Formula & Space group & Case & Theory & Result \\
\hline
iridium oxide IrO$_2$ & No. 65 & under +1% of biaxial strain in the (110) plane & PBEsol & DOS near E$_F$ (about ±0.4 eV) 0.474 states/eV per atom \\
CaCdC$_2$O$_6$ & No. 148 & - & PBE+D3 & reciprocal of the direction-averaged inverse hole effective mass 2.073 m_0 \\
TiNbCN & No. 187 & point defect Mn$_{\mathrm{Ti}}$ (next to 5 N), 11.1% Mn & r²SCAN & DOS near E$_F$ (about ±0.4 eV) 0.432 states/eV per atom; degree of spin polarisation around E$_F$ -8.74 %; M$_{tot}$ per cell 3.623 μ_B; highest spin magnetic moment among all atomic sites 3.555 μ_B \\
Cu$_2$GeTe$_3$ (100) surface & No. 44 & 4.3 Å film & SevenNet-0 (machine-learned potential) & surface energy γ 0.19 J/m2 \\